First-principles data

We ran DFT-PBEsol on monoclinic Nb₂O₅ (Cm) and found that its magnetic moment is 0.00 μB/atom. We ran r²SCAN+rVV10 on MgSi2B12 (Pnma) and found that its magnetic moment is 0.00 μB/atom. We ran DFT-r2SCAN on triclinic Li₂AuPS₄ (P1) and found that its magnetic moment is 0.00 μB/atom. When H2AsIO4 (P2/c) is calculated with r²SCAN+D4, the magnetic moment is 0.00 μB/atom. We ran vdW-DF3-opt2 on tetragonal NbSiTe (P4/nmm) and found that its magnetic moment is 0.00 μB/atom. We ran r²SCAN+D4 on monoclinic TiSe₃ (P2₁/m) and found that its magnetic moment is 0.00 μB/atom. When Tc6RuRh (P-6m2) is calculated with DFT-r2SCAN, the magnetic moment is 0.00 μB/atom. When SiAsH (P21/m) is calculated with r²SCAN+rVV10, the magnetic moment is 0.00 μB/atom. We ran DFT-r2SCAN on rhombohedral TiVB₂P (R3m) and found that its magnetic moment is 0.00 μB/atom. We ran DFT-PBEsol on monoclinic AlNbO4 (C2/m) and found that its magnetic moment is 0.00 μB/atom. We ran DFT-r2SCAN on monoclinic FeAsTe (P2₁/c) and found that its magnetic moment is 0.00 μB/atom. When tetragonal PbWO₄ is calculated with r²SCAN+rVV10, the magnetic moment is 0.00 μB/atom.